Simulation summary

r2SCAN ΔSCF on r2SCAN+rVV10 geometries predicts that a surface Mg atom (bonded to 5 O; 2.2 Å below the adsorbate-free surface's top heavy atom) beside intact adsorbed SiH2Cl2 on clean MgO(100) (surface concentration Γ = 0.71 nm⁻²) (remark: its lab check passed, but had no case like this; a bond of the surface opens) has a ΔE_B(Mg 2p3/2) relative to the substrate line of 0.49 eV, a Mg 2p3/2 initial-state shift vs. the substrate line of 0.49 eV and a final-state contribution to the Mg 2p3/2 core-level shift relative to the substrate peak of 0.00 eV.